First-principles data

orthorhombic Ca₃Ga₂P₄ (space group Pnnm), T/K = 600; r2SCAN meta-GGA; phonon thermal conductivity along the a axis 1.3 W/mK; b-direction phonon thermal conductivity k_ph 1.4 W/mK; lattice thermal conductivity along [001] 2.9 W/mK
monoclinic NbO₄V (space group P2/c), T/K = 300; r2SCAN+U; phonon thermal conductivity along the a axis 11 W/mK; b-direction phonon thermal conductivity k_ph 7.9 W/mK; lattice thermal conductivity along [001] 14 W/mK
orthorhombic S₄SrY₂ (space group Pnma), T/K = 600; r2SCAN meta-GGA; phonon thermal conductivity along the a axis 0.83 W/mK; b-direction phonon thermal conductivity k_ph 2.0 W/mK; lattice thermal conductivity along [001] 1.1 W/mK
CaAlSiO4(OH) (space group P212121), at 300 K; r2SCAN meta-GGA; phonon thermal conductivity along the a axis 8.2 W/mK; b-direction phonon thermal conductivity k_ph 6.5 W/mK; lattice thermal conductivity along [001] 9.5 W/mK
monoclinic strontium pyrotantalate (Sr₂Ta₂O₇) (space group C2/m), T/K = 300; r2SCAN meta-GGA; lattice thermal conductivity κ_L 3.5 W/mK; isotopically pure lattice thermal conductivity 3.5 W/mK; lattice thermal conductivity of a polycrystal with 100 nm grains 2.4 W/mK; lattice thermal diffusivity 1.9 mm²/s; isochoric heat capacity per unit volume 1.82 MJ/(m³ K); heat-capacity-weighted anharmonic phonon linewidth as a percentage of frequency 3.5
hexagonal Cl₃RbV (space group P6₃/mmc), T/K = 300; r2SCAN+U+rVV10; lattice thermal conductivity κ_L 1.3 W/mK; isotopically pure lattice thermal conductivity 1.3 W/mK; lattice thermal conductivity of a polycrystal with 100 nm grains 1.2 W/mK; lattice thermal diffusivity 0.82 mm²/s; isochoric heat capacity per unit volume 1.55 MJ/(m³ K); heat-capacity-weighted anharmonic phonon linewidth as a percentage of frequency 7.9
trigonal F₆KNaTh (space group P3̄), T/K = 300; r2SCAN meta-GGA; phonon thermal conductivity along the a axis 1.4 W/mK; b-direction phonon thermal conductivity k_ph 1.4 W/mK; lattice thermal conductivity along [001] 0.83 W/mK
stannite Cu2CdSnS4 (space group I-42m), at 300 K; r2SCAN meta-GGA; phonon thermal conductivity along the a axis 6.5 W/mK; b-direction phonon thermal conductivity k_ph 6.5 W/mK; lattice thermal conductivity along [001] 5.2 W/mK
cubic GeIrMnTi (space group F4̄3m), T/K = 300; r2SCAN meta-GGA; lattice thermal conductivity κ_L 12 W/mK; isotopically pure lattice thermal conductivity 13 W/mK; lattice thermal conductivity of a polycrystal with 100 nm grains 8.0 W/mK; lattice thermal diffusivity 4.4 mm²/s; isochoric heat capacity per unit volume 2.85 MJ/(m³ K); heat-capacity-weighted anharmonic phonon linewidth as a percentage of frequency 0.47
monoclinic AgBiO₂ (space group P2₁/m), T/K = 600; r2SCAN+rVV10; b-direction phonon thermal conductivity k_ph 2.9 W/mK
trigonal zinc(II) sulfide (ZnS) (space group P3m1), T/K = 600; r2SCAN meta-GGA; phonon thermal conductivity along the a axis 13 W/mK; b-direction phonon thermal conductivity k_ph 13 W/mK; lattice thermal conductivity along [001] 11 W/mK
hexagonal BaSb (space group P6̄m2), T/K = 300; r2SCAN+rVV10; phonon thermal conductivity along the a axis 2.2 W/mK; b-direction phonon thermal conductivity k_ph 2.2 W/mK; lattice thermal conductivity along [001] 1.7 W/mK